First-principles data

We ran DFT (PBEsol) on Li substituting for Cu in Rh3Cu (I4/mmm) (1 in 8) and found that its density of states within about 0.4 eV of the Fermi level is 1.151 states/eV per atom.
We ran optPBE-vdW on the neutral Vac(S) defect (site 6 of 9) in a sheet of Mo3W2S9Se (30 atoms per supercell) (remark: doubtful) and found that its ionization potential is 5.82 eV.
When the (100) surface of PdGeBi (C2/m) (film thickness 17.5 Å) is calculated with DFT (PBEsol), the work function is 4.22 eV.
We ran r2SCAN meta-GGA on the Ge(Zn) defect in spinel Ga2ZnO4 (Fd-3m) (substitution level 1/4) and found that its substitution energy is 3.07 eV.